First-principles data

Crystal	Symmetry	Case	Functional	Linear thermal expansivity α averaged over 300–1200 K in MD with a foundation potential [ppm/°C]	max-to-min spread Δα of the unit-cell axial expansivities between 300 and 1200 K in MD simulations using a universal potential [ppm/°C]
cubic CuZr	#221	temperature: 1200	PET-OMat	12.1	0.0
La2IrI	R-3m	temperature: 1200	PET-MAD	16.0	4.7